compound & space group & case & functional & remark & result \\
\hline
MgH$_{2}$ → MgH + H (gas phase) & - & - & ωB97M-V//ωB97X-D3(BJ) & not checked against measurements & bond dissociation energy at 0 K 3.06 eV \\
amorphous Si$_{3}$N$_{4}$ film surface with NH$_{2}$ and NH site densities of 4.3 and 4.3 nm⁻², respectively & - & reaction [C5H7O2]* + WCl5 → Cl* + [C5H7O2]WCl4 at a full inhibitor layer of acetylacetone (enol) (bound by Hacac + NH2* → C5H7O2* + NH3; 3.4 per nm²), less one molecule per cell,, 1.16 nm² cell, gas at 10 Pa & transition-state theory on r2SCAN+rVV10 & not checked against measurements; its edge-sharing tetrahedra may be unusually reactive; one patch of a glass that a learned potential made; the slab has a lower form; with estimated vibrations & log10 of the net rate per site in s⁻¹, ignoring competing reactions (250 °C) -21.3; log10 of the net rate per site in s⁻¹, ignoring competing reactions (400 °C) -15.7; log10 of the net rate per site in s⁻¹, ignoring competing reactions (550 °C) -13.2 \\
Ta$_{2}$N & No. 162 & migration of the O interstitial, in the fastest direction, within the (001) plane, under 1 bar each of H2O and H2, as if the solution stayed dilute and no compound formed & r2SCAN + harmonic transition-state theory & not checked against measurements & log10 of the permeability in atoms/(m s) (100 °C) -4.1; log10 of the permeability in atoms/(m s) (400 °C) 6.5; log10 of the permeability in atoms/(m s) (800 °C) 11.6 \\
cleavage of iodine from surface-bound SiClI$_{2}$, with SiClI and I both staying adsorbed, on CoSi$_{2}$(111) terminated by silicon & - & - & r2SCAN+rVV10//rev-vdW-DF2 & the same calculation in rev-vdW-DF2 missed its lab check; the top lies below the separated reactants or products & activation barrier from the adsorbed reactant -0.08 eV \\
gas-phase dissociation InMe(OMe)⁻ → InMe⁻ + OCH3 & - & - & ωB97M-V//ωB97X-D3(BJ) & not checked against measurements & dissociation energy at 0 K 3.43 eV \\
rutile MgF2 & P42/mnm & B on Mg's site & hybrid DFT (HSE06) & this method missed its lab check on levels & zero phonon line (hole capture at charge 0) 7.70 eV; relaxation energy (hole capture at charge 0) 3.75 eV; mean phonon energy (hole capture at charge 0) 63 meV; lower bound on the Huang Rhys factor (hole capture at charge 0) 59.3; classical barrier to nonradiative capture (hole capture at charge 0) 1.04 eV; emission peak if radiative (hole capture at charge 0) 3.95 eV \\
dimerized Si(100) (2×1) with a monolayer of H, one on each dimer atom & - & surface Si atom (bonded to 3 Si, and to Hf of the adsorbate; 0.2 Å above the adsorbate-free surface's top heavy atom) beside the adsorbed product of the step Si-H* + Hf(NEtMe)4 → Si-Hf(NEtMe)3* + HNEtMe, coverage 0.85 per nm² & HSE06 ΔSCF on r2SCAN+rVV10 geometries & its lab check passed, but had no case like this; the product may have lower forms & core-level Si 2p3/2 binding energy (from the vacuum level of the adsorbate-free surface, calibrated to one measured line) 103.61 eV; core-level Si 2p3/2 binding-energy shift (relative to the substrate's own line) -0.30 eV \\
the reaction Ta((CH3)3CN)(N(CH3)2)3* → Ta((CH3)3CN)(N(CH3)2)2* + N(CH3)2* on N-terminated ε-TaN(10-11) & - & - & RPBE//rev-vdW-DF2 & the top lies below the separated reactants or products & activation barrier from the adsorbed reactant -0.06 eV; energy of the transition state relative to the gas-phase reactant -1.10 eV \\
splitting of LuH(g) into atomic lutetium and atomic hydrogen & - & - & PBE0-D3(BJ)//ωB97X-D3(BJ) & not checked against measurements; includes a large, rough spin-orbit shift; an atom's spin-orbit lowering may be too small & bond dissociation energy at 0 K 2.95 eV \\
a-In$_{2}$O$_{3}$ & - & O atom (bonded to 4 In; 3.23 Å from the defect) at an O vacancy (charge +2; the missing O was bonded to 4 In; nearest metals In at 2.1 Å, In at 2.2 Å, In at 2.3 Å, In at 2.7 Å and In at 3.5 Å) & HSE06 on r2SCAN geometries & such values missed their lab check; a learned potential made the glass; the structure isn't a minimum in HSE06; includes a lasting rearrangement of the glass; the sign means little, as η is near 1 & quadrupole coupling C_Q of ¹⁷O 2.63 MHz \\
amorphous InGaZnO4 (cooled at 3 K/ps) & - & O atom (bonded to 3 In and 1 Ga; 3.98 Å from the defect) at an O vacancy (charge +2; the missing O was bonded to 3 In; nearest metals In at 1.9 Å, In at 2.3 Å, In at 2.3 Å, Ga at 3.0 Å and Ga at 3.5 Å) & DFT (r2SCAN) & not checked against measurements; a learned potential made the glass; without the cell's charged background, about 0.2 eV higher per unit of positive charge; with the core hole its sign may differ & initial-state O 1s binding-energy shift (relative to its element's mean in the defect-free film) 0.30 eV; initial-state O 1s binding-energy shift (relative to the same atom without the defect) -0.22 eV \\
gas-phase dissociation BMe2(NH3)⁺ → BMe(NH3)⁺ + CH3 & - & - & ωB97M-V//ωB97X-D3(BJ) & not checked against measurements & dissociation energy at 0 K 5.05 eV \\
clean (2×1)-reconstructed Si$_{0.5}$Ge$_{0.5}$(001) under −2.0% epitaxial strain, matched to Si & - & reaction SiH2Cl2(g) → SiHCl2* + H* (dissociative adsorption) at the two atoms of one dimer (bare Ge and bare Ge), 2.36 nm² cell & transition-state theory on HSE06-D3(BJ)//r2SCAN+rVV10 & r2SCAN+rVV10 missed its lab check on barriers; one random arrangement of the alloy & log10 of the rate constant of crossing the barrier in s⁻¹ (from the adsorbed state, 800 °C) 9.1; log10 of the rate constant of crossing the barrier in s⁻¹ (from the adsorbed state, 1000 °C) 9.5 \\
monoclinic ZrO$_{2}$ (P21/c) & - & clamped to the polar phase's (101) plane at +1% biaxial strain, in its own lowest orientation & r2SCAN+rVV10 & not checked against measurements & mean static permittivity (at fixed strain) 23.5; static permittivity normal to the film (at fixed strain, with its long axis in the film's plane and its twofold axis at about 45° to the film's normal) 23.3; mean optical permittivity 5.06; lowest principal static permittivity (at fixed strain) 20.2; middle principal static permittivity (at fixed strain) 23.2; highest principal static permittivity (at fixed strain) 26.9 \\
gas-phase ligand-exchange reaction VOCl$_{3}$ + BH$_{3}$ → VH(O)Cl$_{2}$ + BH$_{2}$Cl & - & - & transition-state theory with Eckart tunneling on r2SCAN-D4//ωB97X-D3(BJ) & not checked against measurements; overstated, as the saddle lies below the reactants & log10 of the rate constant in cm³ molecule⁻¹ s⁻¹ (100 °C, high-pressure limit) -14.6; log10 of the rate constant in cm³ molecule⁻¹ s⁻¹ (200 °C, high-pressure limit) -13.1; log10 of the rate constant in cm³ molecule⁻¹ s⁻¹ (300 °C, high-pressure limit) -12.4; log10 of the rate constant in cm³ molecule⁻¹ s⁻¹ (400 °C, high-pressure limit) -12.2 \\
rock-salt MgO with 2 Be for Mg in 16 formula units & - & one quasi-random cell, (111) film at -2% biaxial strain, space group P1, pseudocubic axes a ≤ b ≤ c, single domain at 0 K and fixed strain & DFT (PBEsol) & the same calculation in r2SCAN+rVV10 missed its lab check; r2SCAN+rVV10 misses the rise in permittivity seen in real (Be,Mg)O films & lowest principal static permittivity 9.39; middle principal static permittivity 10.5; highest principal static permittivity 10.7 \\
a-InZnO (In:Zn = 1:3) & - & Zn atom (bonded to 4 O at 1.92 to 2.06 Å), defect-free, quenched sample 1 & r2SCAN with semicore states & such values missed their lab check; a learned potential made the glass & quadrupole coupling C_Q of ⁶⁷Zn 15.5 MHz \\
capture of a free electron by vapor-phase B(NCO)$_{3}$ with dissociation to B(NCO)$_{2}$⁻ + NCO & - & - & PBE0-D3(BJ)//ωB97X-D3(BJ) & not checked against measurements & thermochemical threshold energy at 0 K 4.50 eV \\
Ga$_{0.75}$Sc$_{0.25}$N, layered hexagonal, buckling suppressed by constraint, In dopant on 12.5% of cation sites & - & stress-free, one quasi-random Ga30Sc12In6N48 cell & DFT (PBEsol) & not checked against measurements & lattice constant a 3.465 Å; lattice constant c 4.625 Å \\
AlN(0001), with NH2 on three in four of the top Al atoms and NH3 on the rest & - & surface N atom (bonded to H and Al, and to C of the adsorbate; accepting 2 H bonds from N, donating an H bond to N; level with the adsorbate-free surface's top heavy atom; one of 2 alike) beside reacted hexafluorobutadiene (split into C4HF5 (with H from the slab, on N) and F (with no bond to the surface)), coverage 1.00 per nm² & HSE06 ΔSCF on r2SCAN+rVV10 geometries & its lab check passed, but had no case like this; the slab has an unscreened polarization field; the slab's own field lowers the top's lines by roughly 0.55 eV against the substrate's; other products may be lower & core-level N 1s binding energy (from the vacuum level of the adsorbate-free surface, calibrated to one measured line) 401.83 eV; core-level N 1s binding-energy shift (relative to the substrate's own line) 1.07 eV \\
Cl substituting for Co at the coincidence interface of Si-terminated CoSi2(111) with N-terminated wurtzite AlN(000-1) & - & one solute atom per 1.10 nm², matched at 9:13 surface cells, rotated by 13.9°, AlN strained by 0.7% and 0.7% & DFT (r2SCAN) & not checked against measurements; an idealized interface, with no sites tried inside the AlN; the conductor would break within itself first & free-surface segregation energy from a substitutional site in bulk CoSi2 (negative if bound) (solute on the CoSi2 fracture surface) -4.14 eV \\
bare (100) face of TiN vs. amorphous SiO$_{2}$ with 4.1 OH per nm² & - & initial uptake of RuO4 after the inhibitor butylphosphonic acid (100 Pa; a layer with a one-molecule gap in each cell wherever it stays), precursor at 10 Pa & transition-state theory on rev-vdW-DF2//r2SCAN+rVV10 (no better than guessing on published processes) & this method missed its lab check on sticking probabilities; first steps on ideal surfaces, not a film's selectivity; one patch of a glass that a learned potential made; the slab has a lower form; this approach missed its lab check on selectivity; uptake on TiN(100) is rough & log10 of the uptake rate on TiN(100) over that on SiO2 (150 °C) 10.7; log10 of the uptake rate on TiN(100) over that on SiO2 (250 °C) 9.3; log10 of the uptake rate on TiN(100) over that on SiO2 (350 °C) 9.2 \\
Ge(001)-(2×1):H surface, apart from the reacting sites & - & reaction Cl* + H* → HCl(g) (recombinative desorption; both atoms leave one Ge atom) with both atoms from the first of two neighbouring top atoms that aren't dimerised (GeH-Cl and GeH-H), 2.56 nm² cell & RPBE//r2SCAN+rVV10 & not checked against measurements & reaction energy (to the separated products) 0.85 eV; reaction energy (to the adsorbed products, before desorption) 0.81 eV; desorption energy of the gaseous product 0.04 eV \\
6-layer stack of InSe in AbbA BccB CaaC AbbA BccB CaaC stacking & - & sites lettered from the bottom, anions in capitals & rev-vdW-DF2 & not checked against measurements & lattice constant (fixed at the lone layer's) 4.035 Å; interlayer binding energy (per interface) 15.87 meV/Å²; electrostatic potential step (vacuum above minus below) -26.9 mV; out-of-plane 2D polarization (positive upward) -0.238 pC/m \\
NiSi$_{2}$ & No. 225 & Si on the Ni site & DFT (r2SCAN) & not checked against measurements & relaxation volume 9.7 Å³; slope of the formation energy with tensile biaxial strain in the (001) plane -60 meV/%; slope of the formation energy with tensile strain under uniaxial stress along [100] -18 meV/% \\
O$_{2}$ on an amorphous Si$_{2}$N$_{2}$O substrate functionalized with NH$_{2}$ (1.7/nm²), OH (3.4/nm²) and NH (3.4/nm²) & - & coverage 0.85 per nm², reacted: split into O (on N) and O (on Si), 1 O-O bond opened & rev-vdW-DF2//r2SCAN+rVV10 & not checked against measurements; one small patch, and a learned potential made the glass; the surface is metastable, as it has a lower form; other products may be lower & reactive adsorption energy from the gas (negative if exothermic) -0.54 eV \\
wurtzite AlN with Mg on 25% of the cation sites and Hf on 25% of the cation sites & - & stress-free, one quasi-random Al24Mg12Hf12N48 cell, uniform polarization reversal through the layered hexagonal structure & r2SCAN+rVV10 & - & volume per cation site (at the transition state) 22.95 Å³; c/a ratio (at the transition state) 1.297; calculated band gap (at the transition state) 1.6 eV \\
cluster of 5 Nb atoms on the bare TiN(100) surface & - & lowest form found, unreacted with the surface & DFT (PBEsol) & the same calculation in r2SCAN+rVV10 missed its lab check; the program warned about an electronic state & binding energy per atom against free atoms (positive if bound) 6.11 eV \\
hydroxylated α-cristobalite SiO$_{2}$(101) with 4.9 single silanols per nm² & - & reaction O-Hf(C5H5)(NMe2)2* + OH → O-Hf(C5H5)(NMe2)(NMeCH2)* + H2O (hydrogen abstraction by a radical; following O-H* + HfCp(NMe2)3 → O-Hf(C5H5)(NMe2)2* + HNMe2; the grafted Hf is bonded to one O of the surface), 1.63 nm² cell & RPBE//r2SCAN+rVV10 & not checked against measurements & reaction energy (from the separated reactants to the separated products) -1.33 eV; reaction energy (from the separated reactants to the separated products, at the best site found) -1.38 eV \\
Cu_6 cluster adsorbed on Ir(111) & - & unreacted with the surface & RPBE & the same calculation in r2SCAN+rVV10 missed its lab check & energy of the heaped or upright form less the flat-lying form 0.57 eV \\
Pbca Hf$_{0.5}$Zr$_{0.5}$O$_{2}$ doped with 6.25% Al on the cation sublattice, with 1.56% charge-compensating plus 1.56% uncompensated vacancies on the O sublattice & - & stress-free, one quasi-random Hf15Zr15Al2O62 cell & r2SCAN+rVV10 & - & volume per cation site 32.82 Å³ \\
C & No. 227 & C recoil, bonded to 4 C, 184-atom cell at 0 K, kicked along [-1 0.19 0], 47° from pointing at a bonded neighbour, on a line that passes 0.7 Å from the C atom 3.5 Å ahead & r2SCAN molecular dynamics & not checked against measurements; from the kinematics of one head-on collision with a free atom & minimum Xe ion energy to give the threshold recoil (for any lasting damage) 111 eV; minimum electron energy to give the threshold recoil (for any lasting damage) 162 keV \\